Simulation summary

orthorhombic Ca₄F₄STe (Cmmm, No. 65), -1.2% [010] uniaxial strain by DFT-r2SCAN -> absorption edge at α = 10 μm⁻¹ 3.662 eV, reflectance R at λ = 589 nm 13.72 %, refractive index at 589 nm 2.177, extinction coefficient k at 589 nm 0.000, refractive index at 193 nm 1.814, extinction coefficient k at 193 nm 1.910
hexagonal tellurium trioxide (P6₃22, No. 182) by DFT-r2SCAN -> absorption edge at α = 10 μm⁻¹ 3.296 eV, reflectance R at λ = 589 nm 14.71 %, refractive index at 589 nm 2.221, extinction coefficient k at 589 nm 0.203, refractive index at 193 nm 2.111
trigonal Bi₂O₆Sr (P3̄1m, No. 162), +2% [112̄0] uniaxial strain by GW (G₀W₀@r2SCAN) -> absorption edge at α = 10 μm⁻¹ 3.626 eV, reflectance R at λ = 589 nm 12.05 %, refractive index at 589 nm 2.064, extinction coefficient k at 589 nm 0.000, refractive index at 193 nm 2.066, extinction coefficient k at 193 nm 0.575
CaHF (Pmmn) by DFT-PBEsol -> absorption edge at α = 10 μm⁻¹ 4.104 eV, reflectance R at λ = 589 nm 8.799 %, refractive index at 589 nm 1.843, extinction coefficient k at 589 nm 0.000, refractive index at 193 nm 1.467, extinction coefficient k at 193 nm 0.787
cubic F₃HgTl (Pm3̄m, No. 221) by DFT-r2SCAN -> absorption edge at α = 10 μm⁻¹ 4.024 eV, reflectance R at λ = 589 nm 10.12 %, refractive index at 589 nm 1.933, extinction coefficient k at 589 nm 0.000, refractive index at 193 nm 1.812, extinction coefficient k at 193 nm 0.494
tetragonal NaPoRb (P4/nmm, No. 129) by mBEEF -> absorption edge at α = 10 μm⁻¹ 3.088 eV, reflectance R at λ = 589 nm 18.02 %, refractive index at 589 nm 2.466, extinction coefficient k at 589 nm 0.140, refractive index at 193 nm 1.106, extinction coefficient k at 193 nm 1.565
orthorhombic silver aluminum oxide, +0.5% [010] uniaxial strain by DFT-PBEsol -> absorption edge at α = 10 μm⁻¹ 3.480 eV, reflectance R at λ = 589 nm 13.43 %, refractive index at 589 nm 2.137, extinction coefficient k at 589 nm 0.183, refractive index at 193 nm 2.021, extinction coefficient k at 193 nm 0.887
cubic Ba₄Ga₆O₁₂S (I4̄3m, No. 217), fixed Sr₄Ga₆O₁₂S cell by DFT-r2SCAN -> absorption edge at α = 10 μm⁻¹ 4.714 eV, reflectance R at λ = 589 nm 8.521 %, refractive index at 589 nm 1.825, extinction coefficient k at 589 nm 0.000, refractive index at 193 nm 1.913, extinction coefficient k at 193 nm 0.321
Mg2InSbO6 (R3), +1% uniaxial strain along [0001] by DFT-r2SCAN -> absorption edge at α = 10 μm⁻¹ 4.117 eV, reflectance R at λ = 589 nm 10.37 %, refractive index at 589 nm 1.950, extinction coefficient k at 589 nm 0.000, refractive index at 193 nm 2.059, extinction coefficient k at 193 nm 0.538
CuAlTiSe4 (I-4) by CAM-B3LYP -> absorption edge at α = 10 μm⁻¹ 5.114 eV, reflectance R at λ = 589 nm 16.58 %, refractive index at 589 nm 2.373, extinction coefficient k at 589 nm 0.000, refractive index at 193 nm 2.242, extinction coefficient k at 193 nm 1.818
thortveitite (Sc2Si2O7) (C2/m), at 10 GPa by evGW0@r2SCAN -> absorption edge at α = 10 μm⁻¹ 8.968 eV, reflectance R at λ = 589 nm 6.498 %, refractive index at 589 nm 1.684, extinction coefficient k at 589 nm 0.000, refractive index at 193 nm 1.826, extinction coefficient k at 193 nm 0.000 [experimental value: Sc2Si2O7 (thortveitite, C2/m) at ambient pressure: refractive index = 1.793 (single crystal, at 589 nm, middle principal value)]
K2NiF4-type calcium orthogermanate by DFT-PBEsol -> absorption edge at α = 10 μm⁻¹ 4.734 eV, reflectance R at λ = 589 nm 12.27 %, refractive index at 589 nm 2.078, extinction coefficient k at 589 nm 0.000, refractive index at 193 nm 2.470, extinction coefficient k at 193 nm 0.984